DFT-PBEsol predicts that the band of the rock of CH3 bonded to Si (mixed with the antisymmetric Si-C stretch of CH3 bonded to Si; the 2nd highest in wavenumber of 3 such; 2 modes per cell) at the reacting site before the step O-SiMe3* + Sn(NMe2)4 → O-Sn(NMe2)3* + SiMe3(NMe2) (earlier: SiMe3(NMe2) binds at O-H and loses NMe2 as HNMe2) on α-cristobalite SiO2(101) with 4.9 single silanols per nm² (1.6 nm² cell) (remark: such values missed their lab check in r2SCAN+rVV10) has a mean harmonic wavenumber weighted by IR intensity of 740 cm⁻¹.
r2SCAN+rVV10 predicts that the band of the antisymmetric Al-C stretch of CH3 bonded to Al (mixed with the skeletal bend at Al bonded to two C and two O; one mode per cell) at the reacting site after the step O-H* + AlMe3 → O-AlMe2* + CH4 on OH-terminated amorphous InGaZnO4 (6.9 OH nm⁻²) (lateral cell size 1.2 nm²) (remark: such values missed their lab check in r2SCAN+rVV10; one small patch, and a learned potential made the glass; the product may have lower forms) has a ν̃_harm of 681 cm⁻¹.
rev-vdW-DF2 predicts that the band of the scissor of CH2 bonded to C and two Ru (2 modes per cell) at the reacting site after the step Et* → CH2=CH2* + H* (earlier: Et is adsorbed alone) on bare Ru(0001) (1.0 nm² cell) (remark: such values missed their lab check in r2SCAN+rVV10; the product may have lower forms) has a mean harmonic wavenumber weighted by IR intensity of 1389 cm⁻¹.
RPBE at r2SCAN's lattice gives a pair made of carbon at the arsenic position and hydrogen in an interstitial position in CuAu-type In0.5Ga0.5As (In and Ga in alternate (001) planes (the real alloy is mostly random), charge 0, Cs symmetry, local vibrational mode: the highest of 6, mainly a stretch of C-H) (remark: the structure may be metastable in r2SCAN) a harmonic frequency calculated in the 64-atom host supercell with one k-point of 2857 cm⁻¹.
RPBE at r2SCAN's lattice gives a pair made of hydrogen in an interstitial position and hydrogen in an interstitial position in ZB InP (charge 0, D2d symmetry, local vibrational mode: the highest of 3, mainly a stretch of H-H) a harmonic frequency calculated in the 64-atom host supercell with one k-point of 4096 cm⁻¹.
RPBE at r2SCAN's lattice gives a pair made of silicon at the yttrium position and hydrogen in an interstitial position in cubic Y2O3 (charge 0, C3 symmetry, local vibrational mode: the 2nd highest of 4, a bend or wag of H across its bond to Si, 2-fold degenerate) (remark: the structure may be metastable in r2SCAN) a ν_harm of 891 cm⁻¹.
r2SCAN+rVV10 gives the band of the symmetric Hf-O stretch of O bonded to Hf and two Sn (mixed with the skeletal bend at Sn bonded to six O; one mode per cell) at the reacting site after the step HfCl4 → HfCl3* + Cl* on clean rutile SnO2(110) (lateral cell size 1.3 nm²) (remark: such values missed their lab check in r2SCAN+rVV10; the product may have lower forms) a ν̃_harm of 647 cm⁻¹.
DFT-r2SCAN gives a pair made of oxygen at the sulfur position and selenium at the sulfur position in 2H-MoS2 (2H polytype, at the measured lattice, charge 0, C1 symmetry, local vibrational mode: the 2nd highest of 4) (remark: may lie within the host's longitudinal optical band) a ν_harm of 495 cm⁻¹.